Gd-doped antipolar orthorhombic Pbca ZrO₂ with 12.5% Gd on the cation sites and 3.12% charge-compensating O vacancies on the O sites, coherent with the (001) plane of the polar phase at +2% biaxial strain, in its own most stable orientation, one SQS supercell (Zr₂₈Gd₄O₆₂) by r2SCAN+rVV10 -> volume per cation 35.30 Å³, mean biaxial stress (tension positive) 5.9 GPa
Sr- and Nb-codoped o-Hf₀.₅Zr₀.₅O₂ (Pca2₁), Sr at 6.25% and Nb at 12.5% of the cation sublattice, 0 GPa, Hf₁₃Zr₁₃Nb₄Sr₂O₆₄ quasirandom supercell, single configuration by r2SCAN+rVV10 -> volume per cation 33.96 Å³, average anion off-centering along the polar direction, relative to the fluorite sites 0.258 Å
wurtzite GaN with Zn on 16.7% of the cation sites and Zr on 16.7% of the cation sites, (0001) film at +2% biaxial strain, one quasi-random Ga32Zn8Zr8N48 cell, lowest unconstrained path found for polarization reversal in 48 formula units by r2SCAN+rVV10 -> volume per cation at the transition state 24.80 Å³, c/a ratio at the transition state 1.548, calculated VBM–CBM gap (at the transition state) 1.59 eV
wurtzite AlN with Zn on 16.7% of the cation sites and Ti on 16.7% of the cation sites, (0001) film at 0% biaxial strain, one quasi-random Al32Zn8Ti8N48 cell, uniform polarization reversal through the layered hexagonal structure by r2SCAN+rVV10 -> volume per cation at the transition state 19.54 Å³, c/a ratio at the transition state 1.425, calculated VBM–CBM gap (at the transition state) 0.53 eV
indium- and yttrium-codoped wurtzite AlN, with 4.17% and 4.17% of cation sites occupied, respectively, zero stress, single Al₄₄In₂Y₂N₄₈ SQS, lowest-energy unconstrained switching path found, 48 f.u. reversed by r2SCAN+rVV10 -> volume per cation at the transition state 22.01 Å³, c/a ratio at the transition state 1.602, calculated VBM–CBM gap (at the transition state) 3.64 eV
polar orthorhombic (Pca21) ZrO2 with La on 6.25% of the cation sites and Nb on 6.25% of the cation sites, (001) film at 0% biaxial strain, one quasi-random Zr28La2Nb2O64 cell, lowest unconstrained path found for polarization reversal in 32 formula units by r2SCAN+rVV10 -> volume per cation at the transition state 34.63 Å³, calculated VBM–CBM gap (at the transition state) 3.66 eV
polar orthorhombic (Pca21) ZrO2 with Sr on 6.25% of the cation sites and compensating vacancies on 3.12% of the O sites, (001) film at -2% biaxial strain, one quasi-random Zr30Sr2O62 cell, lowest unconstrained path found for polarization reversal in 32 formula units by r2SCAN+rVV10 -> volume per cation at the transition state 33.49 Å³, calculated VBM–CBM gap (at the transition state) 4.01 eV
antipolar ZrO₂ (orthorhombic, Pbca, No. 61) with site occupancies of 6.25% Al (cation) and 3.12% H (anion), 0 GPa, Zr₃₀Al₂O₆₂H₂ quasirandom supercell, single configuration by r2SCAN+rVV10 -> volume per cation 33.05 Å³
polar orthorhombic (Pca21) ZrO2 with Er on 6.25% of the cation sites and compensating vacancies on 1.56% of the O sites, (001) film at -2% biaxial strain, one quasi-random Zr30Er2O63 cell, uniform polarization reversal with the polar and spacer layers swapping roles by r2SCAN+rVV10 (remark: 4f levels left out) -> volume per cation at the transition state 33.29 Å³, calculated VBM–CBM gap (at the transition state) 3.99 eV
yttrium and tantalum co-doped Hf₀.₅Zr₀.₅O₂, antipolar orthorhombic phase (Pbca), at 6.25% and 6.25% of cation sites, respectively, coherent with the (001) plane of the polar phase at -2% biaxial strain, in its own most stable orientation, one SQS supercell (Hf₁₄Zr₁₄Y₂Ta₂O₆₄) by r2SCAN+rVV10 -> volume per cation 33.45 Å³, mean biaxial stress (tension positive) 0.3 GPa
beryllium- and zirconium-codoped wurtzite AlN, with 16.7% and 16.7% of cation sites occupied, respectively, zero pressure, single Al₃₂Be₈Zr₈N₄₈ SQS realization, uniform (no nucleation or domain walls) switching through the layered hexagonal structure by r2SCAN+rVV10 -> volume per cation at the transition state 20.63 Å³, c/a ratio at the transition state 1.314, calculated VBM–CBM gap (at the transition state) 0.83 eV
Mg,Nb:HfO₂, orthorhombic Pbcn, 6.25% Mg + 12.5% Nb on cation sites, 0 GPa, Hf₂₆Nb₄Mg₂O₆₄ quasirandom supercell, single configuration by r2SCAN+rVV10 -> volume per cation 35.76 Å³